Computed values

MoOI2(ads) → MoI2(ads) + O(ads) on the Mo(111) surface was studied in harmonic transition-state theory on RPBE//rev-vdW-DF2 (remark: a bond is so stretched that an adsorbate may be little more than its pieces), where its log10 kf(200 °C) in s⁻¹ equals 6.5, its log10 kf(300 °C) in s⁻¹ equals 7.6 and its log10 kf(400 °C) in s⁻¹ equals 8.4.

SiHF2(ads) → SiHF(ads) + F(ads) on the Ru(0001) surface was studied in harmonic transition-state theory on rev-vdW-DF2 (remark: this method missed its lab check on barriers; further bonds break past the saddle), where its log10 kf(200 °C) in s⁻¹ equals 1.2, its log10 kf(300 °C) in s⁻¹ equals 3.2 and its log10 kf(400 °C) in s⁻¹ equals 4.7.